Computed values

OsLaSbO6 (#149) was studied in PBEsol, where its elastic tensor component C44 equals 57.97 GPa, its largest on-site spin moment equals 1.509 μ_B, its Poisson's ratio (Voigt–Reuss–Hill average) equals 0.337, its polycrystalline longitudinal elastic wave velocity vl equals 5.329 km/s, its aggregate shear-wave velocity VS equals 2.644 km/s and its Debye temperature derived from elastic moduli equals 366.9 K.

GaNb6Ti (#38) was studied in MACE-MPA-0 (machine-learned potential) (remark: without LO-TO splitting), where its highest-frequency Γ mode without LO–TO splitting equals 225 cm^-1.

CuMg2As2O8 (#2) was studied in PBEsol+SOC, where its magnetization M equals 0.1 μ_B/atom.

Co (#225) was studied in WC, where its magnetization M equals 1.6 μ_B/atom. In experiments on Co (Fm-3m), the saturation moment per atom is 1.7 μB (close-packed cubic).

Mo2Al3 (I4/mmm) (-2.4% biaxial strain in the (001) plane) was studied in PET-MAD-S 1.6 (machine-learned potential), where its energy relative to the unstrained structure equals 14.36 meV atom⁻¹ and its mean biaxial stress (tension positive) equals -5.870 GPa.

Within r²SCAN, Pb2Sn2AsSb3 (C2/m) is found to have a mean Pb-site bond distance (CN = 4) of 3.103 Å.

GaInPSb (#156) was studied in PBEsol, where its density of states N(E) averaged over approximately EF ± 0.2 eV equals 0.166 states/eV per atom and its Fermi velocity averaged over the Fermi surface equals 3.410 10⁵ m/s.

Within r²SCAN+D3(BJ), WMo2S2Se4 (Cm) is found to have a formation enthalpy of -0.8 eV per atom.